{"formula": "As2 In5 P2 Sb1(010) slab", "sg": "Cm", "case": "4.3-Å-thick slab", "xc": "PBEsol+D3", "remark": "doubtful: it includes the strain energy of another functional's geometry", "surface formation energy [J/m2]": 0.62}
{"formula": "Au1 Cu1 Ge2 Sr1", "sg": "I-4m2", "case": "aluminum incorporated on the germanium sublattice (Al_Ge), 1 out of 10", "xc": "HSE06", "substitutional energy [eV]": -0.01}